{"compound": "rutile (TiO2)", "system": "point defect Al_Ti, spin magnetic moments of 2 and 1 μB in charge states +1 and 0, respectively", "method": "DFT-HSE06", "remark": "depends on the cell's size; such values missed their lab check", "effective phonon frequency ħΩ for charge state +1 in the +1/0 configuration coordinate diagram [meV]": 24, "reorganisation energy λ for q = 0, starting at the q = +1 equilibrium geometry [eV]": 1.41, "Huang–Rhys S of the final charge state 0 after a vertical transition at the geometry of charge state +1": 45, "effective phonon frequency ħΩ for charge state 0 in the +1/0 configuration coordinate diagram [meV]": 27}
{"compound": "GaAs", "system": "Vac_As–O_As center, total magnetization (μB): 1 for q = +1, 0 for q = 0, metastable minimum for q = +1", "method": "DFT-r2SCAN", "remark": "one charge is never the lowest (negative U); one vibration describes it poorly; such values missed their lab check", "effective phonon frequency ħΩ for charge state +1 in the +1/0 configuration coordinate diagram [meV]": 8, "Huang–Rhys S of the final charge state 0 after a vertical transition at the geometry of charge state +1": 28, "effective phonon frequency ħΩ for charge state 0 in the +1/0 configuration coordinate diagram [meV]": 10, "emission FWHM at 0 K for electron capture in charge state +1 [eV]": 0.06}
{"compound": "GaN", "system": "O_N–Li_Ga center, spin magnetic moments of 2 and 1 μB in charge states +1 and 0, respectively", "method": "DFT-r2SCAN", "remark": "one charge would lose its carrier to a band; such values missed their lab check", "effective phonon frequency ħΩ for charge state +1 in the +1/0 configuration coordinate diagram [meV]": 23, "reorganisation energy λ for q = 0, starting at the q = +1 equilibrium geometry [eV]": 0.26, "Huang–Rhys S of the final charge state 0 after a vertical transition at the geometry of charge state +1": 4.9, "effective phonon frequency ħΩ for charge state 0 in the +1/0 configuration coordinate diagram [meV]": 36}
{"compound": "monoclinic HfO2", "space_group": "P21/c, no. 14", "system": "Lu_Hf–In_Hf center, spin magnetic moments of 0 and 1 μB in charge states 0 and -1, respectively", "method": "DD-r2SCAN", "remark": "one charge is never the lowest (negative U); one vibration describes it poorly; such values missed their lab check", "effective phonon frequency ħΩ for charge state 0 in the 0/-1 configuration coordinate diagram [meV]": 76, "Huang–Rhys S of the final charge state -1 after a vertical transition at the geometry of charge state 0": 140, "effective phonon frequency ħΩ for charge state -1 in the 0/-1 configuration coordinate diagram [meV]": 30}
{"compound": "InGaZnO4", "space_group": "P2/m, no. 10", "system": "F_i–F_O center, cation-ordered structure, O site coordinated by 2 Ga + 2 Zn (mean distance 1.99 Å), total magnetic moment 1 μB for q = +1 and 0 μB for q = 0", "method": "DD-r2SCAN", "remark": "such values missed their lab check", "effective phonon frequency ħΩ for charge state +1 in the +1/0 configuration coordinate diagram [meV]": 23, "reorganisation energy λ for q = 0, starting at the q = +1 equilibrium geometry [eV]": 1.74, "Huang–Rhys S of the final charge state 0 after a vertical transition at the geometry of charge state +1": 48, "effective phonon frequency ħΩ for charge state 0 in the +1/0 configuration coordinate diagram [meV]": 34, "emission FWHM at 0 K for electron capture in charge state +1 [eV]": 0.57}
{"compound": "α-Al2O3", "space_group": "R-3c, no. 167", "system": "H_i–Zn_Al center, spin magnetic moments of 2 and 1 μB in charge states +2 and +1, respectively", "method": "DFT-r2SCAN", "remark": "it has rearranged away from the named sites; one vibration describes it poorly; one charge would lose its carrier to a band; such values missed their lab check", "effective phonon frequency ħΩ for charge state +2 in the +2/+1 configuration coordinate diagram [meV]": 17, "Huang–Rhys S of the final charge state +1 after a vertical transition at the geometry of charge state +2": 31, "effective phonon frequency ħΩ for charge state +1 in the +2/+1 configuration coordinate diagram [meV]": 26, "emission FWHM at 0 K for electron capture in charge state +2 [eV]": 0.50}